Simulation summary

HfO₈Sn₃ (space group C222) by SCAN+rVV10 (remark: doubtful: it includes the strain energy of another functional's geometry) → formation energy -2.34 eV atom⁻¹
Au₂CdI₄ (space group P4̄2m) by PET-OMat-S (machine-learned potential) (remark: without LO-TO splitting) → maximum zone-center phonon frequency (no LO-TO splitting) 131 cm-1
Ag₂Al₂Cu₂HfZr (space group P4̄m2), cell parameters taken from HfZrPd₂Cu₂Al₂ by r²SCAN+SOC → density of states N(E) averaged over approximately EF ± 0.2 eV 0.313 states/eV per atom
SnSi3 (space group Imm2) by r²SCAN+rVV10 → calculated min. direct gap 0.467 eV
La3FeBi (space group R3m) by vdW-DF3-opt1 → density of states N(E) averaged over approximately EF ± 0.2 eV 0.867 states/eV per atom
In₂Te (space group P3̄m1) by r2SCAN → length of lattice vector c 5.542 Å, density 6.347 g/cc, average nearest-neighbour interatomic distance 3.130 Å; vs observed: In2Te (phase not stated): density 6.47 g/cm³
KIrS2 (space group R3m) by PBEsol+SOC → Debye temperature derived from elastic moduli 310.7 K
VRuPtAu (space group Pmmm), +1.5% biaxial strain in the (100) plane by PBEsol+DMFT → max. long-lived d moment (PM state) 0.729 Bohr magnetons, max. instantaneous d moment 1.997 Bohr magnetons, ratio of the quasiparticle effective mass to the band mass 1.525